First-principles data

formula, space group, case, method, remark, result
YAlO2S, No. 99, cell parameters taken from BiAlO2S, HSE06, -, computed energy gap 4.4 eV
BeZn3S2Se2, Cmm2, "+1% biaxial strain in the (001) plane, other dimensions held", DD-PBE0, -, computed energy gap 3.3 eV
AlRh intermetallic, No. 141, cell parameters taken from AlCu, PBEsol, doubtful, c-axis resistivity scaling figure of merit (ρ_0λ) 7.258 10⁻¹⁶ Ω m²
Sr2CaZn3 intermetallic, No. 123, -, HSE12, -, computed energy gap 0.0 eV